We ran rev-vdW-DF2 on the elementary step Ir(acac)3* → Ir(acac)2* + acac* on Ir(111) with 3.7 CO nm⁻² preadsorbed (1.61 nm² cell, acac: acetylacetonate) (remark: DFT didn't follow the whole path) and found that its Ir-O distance in the transition state (breaking bond) is 2.06 Å, its magnitude of the transition state's imaginary frequency (rigid slab) is 68 cm-1, its net Bader charge on the adsorbate in the transition state is -0.01 e and its zero-point correction to the forward barrier is 0.02 eV.